Calculated properties

We ran ωB97M-V//ωB97X-D3(BJ) on O⁻ formation via the gas-phase ion-pair process ReO + e → O⁻ + Re⁺ + e (remark: not checked against measurements; a ground state's spin is unsure; lacks the spin-orbit correction) and found that its thermochemical threshold energy at 0 K is 11.24 eV.
When an isolated Au adatom on the clean, Ti-terminated TiN(111) surface is calculated with r2SCAN+rVV10 (remark: this method missed its lab check on barriers; the program warned about an electronic state; the slab's magnetism may be an artefact), the hopping diffusion barrier in the easiest direction is 0.138 eV.
When the reaction N-H* + Hf(NMe2)4 → N-Hf(NMe2)3* + HNMe2 (Hf(NMe2)4 = tetrakis(dimethylamido)hafnium) at a full inhibitor layer of HCOOH (bound by HCOOH + NH2* → CHO2* + NH3; 4.3 per nm²) on amorphous Si3N4 with surface densities of 4.3 NH2 and 4.3 NH per nm² (1.16 nm² cell) is calculated with ωB97M-V//r2SCAN+rVV10 (remark: not checked against measurements; its edge-sharing tetrahedra may be unusually reactive; one patch of a glass that a learned potential made; the slab has a lower form), the reaction energy (from the separated reactants to the adsorbed products) is -1.45 eV.
We ran ωB97M(2)//PBE0-D3(BJ) on the gas-phase reaction Al(NEtMe)3 + NH3 → Al(NH2)(NEtMe)2 + HNEtMe (remark: not checked against measurements; the saddle lies below the separated products; the reactants first form a complex; the barrier from the reactants' complex may be much higher) and found that its activation enthalpy at 298 K (one step, from separated reactants) is -28.1 kJ/mol.
We ran ωB97M-V/SMD//B3LYP-D4 with no outer waters on the aqueous [Ir(OH)(H2O)5]²⁺ ion (octahedral, singlet) and found that its intrinsic atomic orbital charge on Ir is 1.37 e, its mean intrinsic atomic orbital charge per water ligand is 0.24 e, its intrinsic atomic orbital charge on the hydroxide ligand is -0.55 e and its intrinsic atomic orbital charge on the most positive H is 0.453 e.
We ran DFT (r2SCAN) on a freestanding nanowire (growth direction [100], diameter 1.06 nm) of tetragonal tungsten disilicide (WSi2) in I4/mmm (21 atoms per repeat, as W7Si14) (remark: magnetic here, unlike the bulk, perhaps spuriously; functionals differ widely on its moments; its moments gain little, and may vanish with more k-points) and found that its largest atomic magnetic moment is 0.16 μB, its lowest atomic magnetic moment (negative if opposed to the largest) is -0.02 μB and its net sum of the atomic magnetic moments (per 21-atom cell) is 0.62 μB.
We ran DFT (PBEsol) on tetragonal (P42/nmc) Hf0.5Zr0.5O2 co-doped with La on 12.5% and Si on 6.25% of the cation sites, with compensating vacancies on 3.12% of the O sites (stress-free, one quasi-random Hf13Zr13La4Si2O62 cell) (remark: the same calculation in r2SCAN+rVV10 missed its lab check; the tetragonal cell is distorted, and is tetragonal only on average) and found that its energy relative to the polar Pca21 phase is -51.1 meV per formula unit.
When the reaction Si* + F* + H(Me2amd)(g) → Si(Me2amd)* + HF(g) (Me2amd = N,N'-dimethylacetamidinate) at a top Si atom (originally bonded to 3 O and 1 F) on (101) surface of α-cristobalite SiO2 with 4.9 F/nm² (1.63 nm² cell) is calculated with RPBE//r2SCAN+rVV10 (remark: not checked against measurements), the reaction energy of the ligand's uptake is 1.35 eV.
We ran r2SCAN+rVV10 on a surface Al atom (bonded to 5 O, and to O of the adsorbate; 2.0 Å below the adsorbate-free surface's top heavy atom) beside intact adsorbed HCHO on am-Al2O3 with a surface OH concentration of 7.2 per nm² (coverage 0.90 per nm²) (remark: one small patch, and a learned potential made the glass; the surface is metastable, as it has a lower form; at best metastable, as a reacted form is lower) and found that its shortest bond length Al-O is 1.83 Å, its longest bond length Al-O is 2.05 Å and its bond length Al-O (to the adsorbate) is 2.02 Å.
When a nearest-neighbor Te_Si–V_Si pair in silicon (Si) (charge +1, spin 1/2, about Cs symmetry, nucleus: Te with 3 Si at 2.59 to 2.60 Å, part of the defect, 3.74 Å from the atom with the most spin) is calculated with hybrid DFT (HSE06), the net spin on the atom (in its Voronoi cell) is 0.012 electrons, the net s spin on the atom (in its PAW sphere) is 0.002 electrons, the net p spin on the atom (in its PAW sphere) is -0.001 electrons and the net d spin on the atom (in its PAW sphere) is 0.003 electrons.
When a Ga atom (bonded to 5 O; 3.35 Å from the defect) at interstitial H (charge +1; as a hydroxyl; nearest metals Ga at 2.4 Å, Ga at 2.6 Å, Ga at 2.6 Å, Ga at 3.1 Å and Ga at 3.4 Å) in amorphous Ga2O3 is calculated with DFT (r2SCAN) (remark: such values missed their lab check; a learned potential made the glass; includes a lasting rearrangement of the glass), the quadrupole coupling C_Q of ⁷¹Ga is -7.1 MHz and the field-gradient asymmetry η is 0.44.
When Mo-site In in free-standing 2H-MoSe2 single layer is calculated with r2SCAN+rVV10 + SOC (remark: such values missed their lab check), the transition level above valence band (+1/0) is -0.19 eV, the transition level below conduction band (+1/0) is 1.65 eV, the transition level relative to the vacuum level (+1/0) is -5.67 eV, the transition level above valence band (0/-1) is 0.92 eV, the transition level below conduction band (0/-1) is 0.54 eV and the transition level relative to the vacuum level (0/-1) is -4.56 eV.
When gas-phase negative ion formation via e⁻ + BF2I → BFI⁻ + F is calculated with PBE0-D3(BJ)//ωB97X-D3(BJ) (remark: not checked against measurements), the thermochemical threshold energy at 0 K is 5.16 eV.
We ran rev-vdW-DF2 on Cu(hfac)(vtms) adsorbed on Al-terminated θ-CuAl2(001) precovered with 5.5 CH3 per nm² (1.83 nm² cell, hfac: hexafluoroacetylacetonate, vtms: vinyltrimethylsilane, SiC5H12) (remark: this method missed its lab check on clean surfaces; the surface itself rearranges; the layer rearranges into a higher form than its reference, and a lower one may exist; it may split as it lands) and found that its adsorption energy (negative if bound) is -2.16 eV and its change in adsorption energy from the clean surface (positive if weaker) is 1.19 eV.
When wurtzite Al0.67Sc0.33N with Y on 2.08% of the cation sites (stress-free, one quasi-random Al31Sc16YN48 cell, single domain) is calculated with r2SCAN+rVV10 (remark: not checked against measurements), the piezoelectric constant e33 is 2.56 C/m², the piezoelectric constant e31 is -0.74 C/m², the piezoelectric constant e15 is -0.26 C/m² and the piezoelectric constant e31,f of a clamped film is -2.43 C/m².
We ran r2SCAN+rVV10 on Gd/F co-doped o-Hf0.5Zr0.5O2 (nonpolar Pbcn, Gd on 3.12% of cation sites, F on 1.56% of anion sites) (stress-free, one quasi-random Zr16Hf15GdO63F cell) and found that its effective coordination number of Gd is 6.0, its mean bond length of Gd is 2.263 Å, its effective coordination number of Hf is 5.8, its mean bond length of Hf is 2.081 Å, its effective coordination number of Zr is 5.7 and its mean bond length of Zr is 2.095 Å.
We ran PBE0-D3(BJ)/SMD//B3LYP-D4 on the aqueous cleavage of the Si-O bond of SiF2-O in the ring SiF2O(SiH2O)3 (a cluster model of SiO2) by HF (3 further explicit waters, etchant at 1 mol/L, an alternative to the lowest path found, associative path) (remark: this method missed its lab check) and found that its Gibbs energy barrier at 25 °C (largest rise from the reactants or any minimum reached first) is 49.0 kJ/mol.
When the P21/c monoclinic phase of Hf0.5Zr0.5O2 with Ge dopants occupying 6.25% of cation sites (clamped to the polar phase's (001) plane at +2% biaxial strain, in its own lowest orientation, one quasi-random Hf15Zr15Ge2O64 cell) is calculated with r2SCAN+rVV10, the mean Born effective charge of Ge is 4.42 e, the mean Born effective charge of Hf is 5.15 e, the mean Born effective charge of Zr is 5.25 e and the mean Born effective charge of O is -2.58 e.
We ran scalar-relativistic ωB97M-V on the arsenic–hafnium neutral-atom pair in isolation (lowest electronic state found, relative to the separate atoms) (remark: not checked against measurements) and found that its interaction energy (0.35 Å apart) is 8229.6 eV, its interaction energy (0.4 Å apart) is 5567.5 eV, its interaction energy (0.45 Å apart) is 3905.7 eV, its interaction energy (0.5 Å apart) is 2810.2 eV, its interaction energy (0.6 Å apart) is 1494.3 eV and its interaction energy (0.7 Å apart) is 820.3 eV.
We ran HISS on DB_N (back bonds to two Si) near the Si(001)/SiO2 interface (nitrided SiO2) (1.9 Å into the amorphous SiO2 from interface 2, total charge -1, reaction: N-H → bare N + H in a nearby bond) (remark: one path at one site in one model; the products have a lower arrangement; not checked against measurements) and found that its energy of the final state relative to the neutral passivated site alone and an electron at the conduction edge of Si is 3.58 eV.
When bis(ethylcyclopentadienyl)ruthenium adsorbed on a full inhibitor layer of butanal (bound by butanal → C4H7O* + ½ H2; 6.1 per nm²), less one molecule per cell, on clean cobalt (0001) surface (1.47 nm² cell, gas at 10 Pa) is calculated with transition-state theory on rev-vdW-DF2//r2SCAN+rVV10 (remark: not checked against measurements; the reference layer relaxed to a lower form; with estimated vibrations), the log10 of the equilibrium fractional coverage by the intact molecule, ignoring reactions (250 °C) is -11.2.
We ran RPBE//rev-vdW-DF2 on Al(CH3)Br2(ads) → Al(CH3)Br(ads) + Br(ads) on the Mo(111) surface (remark: this method puts whole depositions too far uphill) and found that its reaction energy (each species adsorbed separately) is -0.29 eV.
When an In atom (bonded to 5 O; 3.02 Å from the defect) at an O vacancy holding one H (charge +1; as H on metal; the missing O was bonded to 3 In; nearest metals In at 2.2 Å, In at 2.2 Å, In at 3.0 Å, Zn at 3.2 Å and In at 3.7 Å) in a-InGaZnO4 (low density, 4.75 g/cc) is calculated with HSE06 on r2SCAN geometries (remark: such values missed their lab check, which had only other elements; a learned potential made the glass), the quadrupole coupling C_Q of ¹¹⁵In is 398 MHz.
When the gas-phase reaction AsH2(NH2) → AsH + NH3 is calculated with PBE0-D3(BJ) (remark: not checked against measurements; the products need a change of spin), the activation enthalpy at 298 K (one step) is 190.2 kJ/mol and the activation entropy at 298 K and 1 bar (one step) is 2 J/(mol K).